Calculated properties

Within dielectric-dependent PBE0, a-Ta2O5 on top of MoTe2 monolayer (remark: a learned potential made the glass; this method failed its lab check) is found to have a calculated electronic band gap of the insulating layer of 5.679 eV.
amorphous Al1O1.29N0.14 on InP was studied in dielectric-dependent PBE0 (remark: a learned potential made the glass; this method failed its lab check), where its calculated electronic band gap of the insulating layer equals 6.479 eV.
Within dielectric-dependent PBE0, a-MgO0.73N0.18 on top of WSe2 monolayer (remark: a learned potential made the glass; this method failed its lab check) is found to have a calculated electronic band gap of the insulating layer of 3.818 eV.
a-HfTiO4 on top of GaN was studied in dielectric-dependent PBE0 (remark: a learned potential made the glass), where its calculated electronic band gap of the insulating layer equals 5.129 eV.
a-Mg0.8Si0.2O1.03N0.11 on top of 4H-SiC was studied in dielectric-dependent PBE0 (remark: a learned potential made the glass), where its calculated electronic band gap of the insulating layer equals 5.700 eV.
amorphous Hf0.6Si0.4O2 on GaAs was studied in dielectric-dependent PBE0 (remark: a learned potential made the glass; this method failed its lab check), where its calculated electronic band gap of the insulating layer equals 7.374 eV.
Within dielectric-dependent PBE0, a-Zr0.7Nb0.3O2.15 on top of SiGe3 (remark: a learned potential made the glass; this method failed its lab check) is found to have a calculated electronic band gap of the insulating layer of 5.054 eV.
Within dielectric-dependent PBE0, a-Al0.5Hf0.5O1.07N0.46 on top of 4H-SiC (remark: a learned potential made the glass) is found to have a calculated electronic band gap of the insulating layer of 4.774 eV.
Within dielectric-dependent PBE0, a-SiO0.8N0.8 on top of WS2 monolayer (remark: a learned potential made the glass; this method failed its lab check) is found to have a calculated electronic band gap of the insulating layer of 6.428 eV.
amorphous Hf0.5Si0.5O1.71N0.19 on 4H-SiC was studied in dielectric-dependent PBE0 (remark: a learned potential made the glass), where its calculated electronic band gap of the insulating layer equals 6.349 eV.
Within dielectric-dependent PBE0, a-Mg0.7Y0.3O1.15 on top of Si (remark: a learned potential made the glass; this method failed its lab check) is found to have a calculated electronic band gap of the insulating layer of 5.674 eV.
Within dielectric-dependent PBE0, a-Ti0.9Si0.1O2 on top of Si3Ge (remark: a learned potential made the glass; this method failed its lab check) is found to have a calculated electronic band gap of the insulating layer of 5.001 eV.
Within dielectric-dependent PBE0, a-Zr0.9Al0.1O1.95 on top of WSe2 monolayer (remark: a learned potential made the glass; this method failed its lab check) is found to have a calculated electronic band gap of the insulating layer of 5.645 eV.
Within dielectric-dependent PBE0, a-Hf0.9Si0.1O1.71N0.19 on top of GaN (remark: a learned potential made the glass) is found to have a calculated electronic band gap of the insulating layer of 5.466 eV.
Within dielectric-dependent PBE0, a-HfO2 on top of Ga2AsSb (remark: a learned potential made the glass; this method failed its lab check) is found to have a calculated electronic band gap of the insulating layer of 6.232 eV.
a-Zr0.9La0.1O1.19N0.51 on top of GaN was studied in dielectric-dependent PBE0 (remark: a learned potential made the glass), where its calculated electronic band gap of the insulating layer equals 3.750 eV.
Within dielectric-dependent PBE0, a-Sc0.7Al0.3O1.5 on top of InSb (remark: a learned potential made the glass; this method failed its lab check) is found to have a calculated electronic band gap of the insulating layer of 6.298 eV.
amorphous La0.9Si0.1O1.55 on 4H-SiC was studied in dielectric-dependent PBE0 (remark: a learned potential made the glass), where its calculated electronic band gap of the insulating layer equals 5.438 eV.
Within dielectric-dependent PBE0, a-ZrO2 on top of Ga2AsP (remark: a learned potential made the glass; this method failed its lab check) is found to have a calculated electronic band gap of the insulating layer of 5.448 eV.
a-Hf0.7Al0.3O1.59N0.18 on top of SiGe was studied in dielectric-dependent PBE0 (remark: a learned potential made the glass; this method failed its lab check), where its calculated electronic band gap of the insulating layer equals 5.465 eV.
a-Sc0.6Hf0.4O1.7 on top of 4H-SiC was studied in dielectric-dependent PBE0 (remark: a learned potential made the glass), where its calculated electronic band gap of the insulating layer equals 6.102 eV.
a-La0.8Hf0.2O1.37N0.15 on top of 4H-SiC was studied in dielectric-dependent PBE0 (remark: a learned potential made the glass), where its calculated electronic band gap of the insulating layer equals 4.078 eV.
Within dielectric-dependent PBE0, amorphous Nb0.6P0.4O2.5 on 4H-SiC (remark: a learned potential made the glass) is found to have a calculated electronic band gap of the insulating layer of 5.761 eV.
Within dielectric-dependent PBE0, a-Si0.7In0.3O1.85 on top of 4H-SiC (remark: a learned potential made the glass) is found to have a calculated electronic band gap of the insulating layer of 6.377 eV.
a-SiO2 on top of SiGe3 was studied in dielectric-dependent PBE0 (remark: a learned potential made the glass; this method failed its lab check), where its calculated electronic band gap of the insulating layer equals 9.830 eV.
a-Si0.6Ge0.4O2 on top of GaN was studied in dielectric-dependent PBE0 (remark: a learned potential made the glass), where its calculated electronic band gap of the insulating layer equals 8.542 eV.
a-Al0.9Ge0.1O1.55 on top of GaN was studied in dielectric-dependent PBE0 (remark: a learned potential made the glass), where its calculated electronic band gap of the insulating layer equals 7.009 eV.
Within dielectric-dependent PBE0, a-Hf0.5Nb0.5O1.64N0.41 on top of GaN (remark: a learned potential made the glass) is found to have a calculated electronic band gap of the insulating layer of 3.782 eV.
a-Nb0.9Ga0.1O2.4 on top of WS2 monolayer was studied in dielectric-dependent PBE0 (remark: a learned potential made the glass; this method failed its lab check), where its calculated electronic band gap of the insulating layer equals 5.408 eV.
amorphous Si1O1.22N0.52 on SiGe was studied in dielectric-dependent PBE0 (remark: a learned potential made the glass; this method failed its lab check), where its calculated electronic band gap of the insulating layer equals 6.575 eV.
amorphous SrO on Ga2AsSb was studied in dielectric-dependent PBE0 (remark: a learned potential made the glass; this method failed its lab check), where its calculated electronic band gap of the insulating layer equals 4.125 eV.
a-Ba2La2O5 on top of 4H-SiC was studied in dielectric-dependent PBE0 (remark: a learned potential made the glass), where its calculated electronic band gap of the insulating layer equals 4.245 eV.